clean (110) facet of Mo, reaction Mo(cht)(CO)3 → Mo(cht)(CO)2* + CO* (Mo(cht)(CO)3 = tricarbonyl(cycloheptatriene)molybdenum), 1.12 nm² cell / r2SCAN+rVV10 (remark: this method missed its lab check on barriers; a higher saddle may lie on the way) / TS energy relative to separated reactants: -5.60 eV
amorphous SiO2 with 4.1 OH per nm², reaction O-H* + Ta(NtBu)(NMe2)3 → O-Ta(NHtBu)(NMe2)3* (Ta(NtBu)(NMe2)3 = (tert-butylimido)tris(dimethylamido)tantalum), 1.45 nm² cell, gas at 10 Pa / transition-state theory on optB88-vdW//r2SCAN+rVV10 (remark: r2SCAN+rVV10 missed its lab check on sticking probabilities; no saddle was found; one patch of a glass that a learned potential made; the product can fall back, so it assumes a further step that takes 1 s; the reference surface relaxed to a lower form; the slab has a lower form) / log10 of the net rate per site in s⁻¹ at 150 °C, ignoring competing reactions: 4.1 / log10 of the net rate per site in s⁻¹ at 250 °C, ignoring competing reactions: 4.1 / log10 of the net rate per site in s⁻¹ at 350 °C, ignoring competing reactions: 3.6 / log10 of the net rate per site in s⁻¹ at 450 °C, ignoring competing reactions: 0.9
RuF3 adspecies on the Al termination of RuAl(100) / rev-vdW-DF2 (remark: this method missed its lab check on binding energies; some starts fell apart, so it may be short-lived) / harmonic Gibbs free energy of adsorption at 10 Pa and 200 °C: -5.05 eV / harmonic Gibbs free energy of adsorption at 10 Pa and 300 °C: -4.74 eV / harmonic Gibbs free energy of adsorption at 10 Pa and 400 °C: -4.44 eV
α-Si3N4, Ba_Si center, on the 6c site with 4 N neighbours at a mean 1.74 Å, in the growth that favours it most, with chemical potentials relative to the elements of -2.52 eV for Ba and -1.6 eV for Si / r2SCAN with HSE06 band edges + a polaron self-interaction correction (remark: not converged with the cell's size; not checked against measurements) / ΔE_f(q = -1) with the Fermi energy at the VBM: 9.34 eV / formation energy with the Fermi level at midgap: 6.27 eV